{"compound": "MnMo4Si3", "space_group": "I4/mcm", "method": "PBE", "net magnetization [μB/atom]": 0.27}
{"compound": "MnFe2Ni9", "space_group": "Cmmm", "system": "+1.6% biaxial strain in the (001) plane, other dimensions held", "method": "BLYP", "net magnetization [μB/atom]": 1.23}
{"compound": "CrTiN2", "space_group": "P3m1", "system": "+1.5% uniaxial strain parallel to [0001]", "method": "r2SCAN+rVV10", "net magnetization [μB/atom]": 0.70}
{"compound": "CoIr2Ru", "space_group": "C2/m", "system": "-0.8% isotropic strain within the (001) plane", "method": "PBE", "net magnetization [μB/atom]": 0.33}
{"compound": "VZrF6", "space_group": "I4/mmm", "method": "PBE", "net magnetization [μB/atom]": 0.00}
{"compound": "gamma′-Ni3Al", "space_group": "Pm-3m", "system": "fixed MnNi3 cell", "method": "LDA", "net magnetization [μB/atom]": 0.00, "experiment": "unstrained Ni3Al (Pm-3m): saturation moment per atom 0.0563 μB (magnetization measurement)"}
{"compound": "TiZnNd2O6", "space_group": "P4/mmm", "system": "at 10 gigapascals", "method": "PBEsol", "net magnetization [μB/atom]": 0.63}
{"compound": "rock-salt neodymium monosulfide", "method": "PBE", "net magnetization [μB/atom]": 1.83}
{"compound": "MoMn5O8", "space_group": "C2", "method": "r2SCAN", "net magnetization [μB/atom]": 0.36}
{"compound": "LiNbO3-type FeTiO3", "system": "fixed ScFeO3 cell", "method": "r2SCAN+rVV10", "net magnetization [μB/atom]": 0.80}
{"compound": "SnRh2Mn", "space_group": "Fm-3m", "system": "fixed MnRh2Ge cell", "method": "PBEsol", "net magnetization [μB/atom]": 1.13, "experiment": "unstrained SnRh2Mn (Heusler, Fm-3m): saturation moment per atom 0.775 μB (5 K)"}
{"compound": "CrTaSe2Te2", "space_group": "P-6m2", "method": "rVV10", "remark": "not the ground state", "net magnetization [μB/atom]": 0.32}